Task: estimate the MS-PBEl result for CsRbMgCdP2 (space group Pmm2).
Answer: CsRbMg₂P₂–CsRbCd₂P₂ mixing energy (P4mm endmembers as reference) -8.869 meV per atom